Formula; Space group; System; Functional; Remark; Result
RhPd3; Pm-3m, no. 221; neutral Pd-on-Rh antisite defect, Pd-rich case, periodic cell with 32 atoms; PET-OMAD-S (machine-learned potential); -; E_form -0.04 eV
MgIn8; -; (001) slab, t ≈ 10 Å, outermost In atoms replaced with Cd; DFT (PBEsol); doubtful; average DOS within approximately ±0.2 eV of the Fermi level 0.483 states/eV per atom
WPt5; R32; (10-10) surface, 5.5 Å film; DFT (PBEsol); -; E_vac − E_F 5.19 eV
Sc4Ag2CuAl; R-3m, no. 166; neutral Sc vacancy (8-fold site), periodic cell with 32 atoms; hybrid DFT (HSE06); -; average DOS within approximately ±0.4 eV of the Fermi level 0.560 states/eV per atom
ScAgSn2Se4; P2/m, no. 10; -; DFT (r2SCAN); -; "calculated max. energy gap near E_F 0.285 eV; calculated highest occupied to lowest unoccupied eigenvalue gap 0.285 eV"
Mn; I-43m; Zn substituting for Mn (site 3 of 4), 1 in 29; DFT (r2SCAN); doubtful; "average DOS within approximately ±0.4 eV of the Fermi level 0.758 states/eV per atom; spin polarization P close to the Fermi level -8.51 %"
MgCd3Te4; Pmm2; I substituting for Te (next to 4 Cd), 25% I; DFT (PBEsol); -; "calculated max. energy gap near E_F 0.875 eV; calculated highest occupied to lowest unoccupied eigenvalue gap 0.000 eV"
Cu2GaAlTe4; I-42m, no. 121; neutral Cu-on-Al antisite defect, 32-atom host supercell, chemical potentials taken from the elemental phases; DFT (PBEsol); doubtful; E_form 0.88 eV